Computed values

When the etch step (*Si)GeF3 + HF(g) → *SiH + GeF4(g) (HF breaking the last Ge-Si back bond; once the site has reacted with 2 F2) on Si0.5Ge0.5(100)-(2×1), with one F on each dimer atom (at a site where one Ge atom starts bonded to F at 1.70, F at 1.74, F at 1.75, Si at 2.38 Å, 1.22 nm² cell) is calculated with transition-state theory on HSE06-D3(BJ)//r2SCAN+rVV10 (remark: r2SCAN+rVV10 missed its lab check on barriers; one random arrangement of the alloy), the log10 of the rate of crossing the barrier in s⁻¹ (from the gas at 1 Torr, per free site, 25 °C) is -28.7, the log10 of the rate of crossing the barrier in s⁻¹ (from the gas at 1 Torr, per free site, 250 °C) is -15.2, the log10 of the rate of crossing the barrier in s⁻¹ (from the gas at 1 Torr, per free site, 600 °C) is -7.9, the log10 of the rate constant of crossing the barrier in s⁻¹ (from the adsorbed state, 25 °C) is -22.2 and the log10 of the rate constant of crossing the barrier in s⁻¹ (from the adsorbed state, 250 °C) is -7.3.

We ran transition-state theory on HSE06-D3(BJ)//r2SCAN+rVV10 on the etch step (*Si)3SiCl + HCl(g) → (*Si)2SiCl2 + *SiH (HCl breaking the Si-Si back bond) on (111) surface of silicon with one Cl atop every top-layer Si atom (1.15 nm^2 surface supercell) (remark: r2SCAN+rVV10 missed its lab check on barriers; other bonds change too) and found that its log10 of the rate of crossing the barrier in s⁻¹ (from the gas at 1 Torr, per free site, 25 °C) is -45.5, its log10 of the rate of crossing the barrier in s⁻¹ (from the gas at 1 Torr, per free site, 250 °C) is -25.0, its log10 of the rate of crossing the barrier in s⁻¹ (from the gas at 1 Torr, per free site, 600 °C) is -14.0, its log10 of the rate constant of crossing the barrier in s⁻¹ (from the adsorbed state, 25 °C) is -39.2 and its log10 of the rate constant of crossing the barrier in s⁻¹ (from the adsorbed state, 250 °C) is -17.9.

We ran transition-state theory on rev-vdW-DF2//r2SCAN+rVV10 on the etch step (*O)3SiH + HF(g) → (*O)2SiHF + *OH (HF breaking the Si-O back bond) on α-cristobalite SiO2(101) with 4.9 single silanols per nm² (1.63 nm² cell) (remark: r2SCAN+rVV10 missed its lab check on barriers) and found that its log10 of the rate of crossing the barrier in s⁻¹ (from the gas at 1 Torr, per free site, 250 °C) is -4.7, its log10 of the rate of crossing the barrier in s⁻¹ (from the gas at 1 Torr, per free site, 600 °C) is -1.8, its log10 of the rate constant of crossing the barrier in s⁻¹ (from the adsorbed state, 25 °C) is -10.4, its log10 of the rate constant of crossing the barrier in s⁻¹ (from the adsorbed state, 250 °C) is -0.7 and its log10 of the rate constant of crossing the barrier in s⁻¹ (from the adsorbed state, 600 °C) is 4.5.

When the reaction AsH3(g) → AsH2* + H* (dissociative adsorption; AsH2 goes to the Ge atom and H to the Sn atom) at the two atoms of one dimer (bare Ge and bare Sn) on 2×1-reconstructed clean Ge(001) (periodic surface cell, 2.56 nm²) is calculated with transition-state theory on HSE06-D3(BJ)//r2SCAN+rVV10 (remark: r2SCAN+rVV10 missed its lab check on barriers), the log10 of the rate of crossing the barrier in s⁻¹ (from the gas at 1 Torr, per free site, 300 °C) is 1.9, the log10 of the rate of crossing the barrier in s⁻¹ (from the gas at 1 Torr, per free site, 400 °C) is 1.9, the log10 of the rate of crossing the barrier in s⁻¹ (from the gas at 1 Torr, per free site, 500 °C) is 2.0, the log10 of the rate constant of crossing the barrier in s⁻¹ (from the adsorbed state, 300 °C) is 4.0, the log10 of the rate constant of crossing the barrier in s⁻¹ (from the adsorbed state, 400 °C) is 5.2 and the log10 of the rate constant of crossing the barrier in s⁻¹ (from the adsorbed state, 500 °C) is 6.2.

When the reaction H(g) + NH2* → NH* + H2(g) (abstraction by a radical) at a surface Si atom on otherwise H-passivated 4H-SiC(112̄0) (H adsorbed on a neighbouring C atom, 1.07 nm² slab cell) is calculated with transition-state theory on r2SCAN+rVV10 (remark: this method missed its lab check on barriers), the log10 of the rate of crossing the barrier in s⁻¹ (from the gas at 1 Torr, per free site, 1100 °C) is 4.0, the log10 of the rate of crossing the barrier in s⁻¹ (from the gas at 1 Torr, per free site, 1350 °C) is 4.2 and the log10 of the rate of crossing the barrier in s⁻¹ (from the gas at 1 Torr, per free site, 1600 °C) is 4.3.

When the etch step (*N)2(*NH)SiCl + HCl(g) → (*N)2SiCl2···*NH2 (HCl adding across the Si-N back bond (to *NH)) on β-Si₃N₄(0001) (Cl: 6.0 nm⁻², NH: 6.0 nm⁻²) (supercell cross-section 1.50 nm²) is calculated with transition-state theory on HSE06-D3(BJ)//r2SCAN+rVV10 with a CCSD(T) cluster correction (remark: r2SCAN+rVV10 missed its lab check on barriers), the log10 of the rate of crossing the barrier in s⁻¹ (from the gas at 1 Torr, per free site, 25 °C) is -33.4, the log10 of the rate of crossing the barrier in s⁻¹ (from the gas at 1 Torr, per free site, 250 °C) is -18.3, the log10 of the rate of crossing the barrier in s⁻¹ (from the gas at 1 Torr, per free site, 600 °C) is -10.2 and the log10 of the rate constant of crossing the barrier in s⁻¹ (from the adsorbed state, 25 °C) is -26.9.